r2SCAN run on ε-Ni₃N, (11-21)-oriented surface, top layer half a plane of N, then 3 Ni finished: mean tensile surface stress (τ11 + τ22)/2 = 2.4 N/m
r2SCAN run on SmCu2Ge2 in I4/mmm, (103) surface, ending in Cu over Ge finished: vacuum work function = 4.07 eV
r2SCAN run on Zr-Pd-Pt compound ZrPd₂Pt₅ in I4/mmm, no. 139, (101)-oriented surface, top layer half a plane of Pt, then Pt and Pd finished: displacement of surface platinum atoms away from the middle of the slab = -0.18 angstrom
r²SCAN with HSE06 band edges run on iridium sulfide IrS₂ in Pnma, no. 62, nitrogen replacing sulfur (N_S), site 4c at 0.26 0.25 0.68, in the growth that favours it most finished: defect formation energy ΔHD,q (q = 0, EF = EV) = 3.36 eV, defect formation energy ΔHD,q (q = -1, EF = EV) = 3.41 eV
HSE06 run on m-HfO₂, yttrium-vacancy pair (Y_Hf–v_O) (remark: the host may rearrange around Y_Hf(+1)) finished: Eb (positive = bound) for Fermi level at the host's own trapped hole's level = 0.27 eV
r²SCAN+rVV10 run on Rb2AgAs3Se6 in P21/c finished: heat of formation = -0.54 eV/atom
r2SCAN run on BiNbO4 in P-1, self-trapped electron finished: self-trapping energy = 0.24 eV, trap level below the conduction band edge = 0.79 eV, distortion energy E_dist = 0.55 eV
r2SCAN run on strontium vanadium oxide Sr₃VO₆ in Cmc2₁, no. 36, (010)-oriented surface, top layer 2 O, then O, V and 2 Sr, from the bulk band edges finished: conduction band minimum below the vacuum level = 5.07 eV
r2SCAN run on rocksalt YSe, (110)-oriented surface, top layer YSe, then YSe finished: mean tensile surface stress (τ11 + τ22)/2 = 1.2 N/m
HSE06 run on Sr₂SnSbAs in P2₁/m, no. 11, (100)-oriented surface, top layer SnSb, then Sr, from the bulk band edges finished: ionization potential = 4.06 eV
r2SCAN run on Nb-Ir compound Nb₃Ir in Pm-3n, no. 223, (110)-oriented surface, top layer Nb, then Ir finished: vacuum work function = 3.70 eV
r²SCAN with HSE06 band edges run on BaAl4O7 in Pmn21, Mg on Al's site, site 4b at 0.25 0.18 0.47, in the growth that favours it most finished: midgap formation energy = 0.76 eV